First-principles data

Co on Si's site near the interface of pseudomorphic Si0.75Ge0.25 on Si(001), interface 1, 2.1 Å into Si₀.₇₅Ge₀.₂₅, 4×Si coordination by TASK (remark: one site in one model; shallow levels aren't counted) -> stable charge with the Fermi level at the VBM of Si0.75Ge0.25 0.00 e, stable charge with the Fermi level at the CBM of Si0.75Ge0.25 -2 e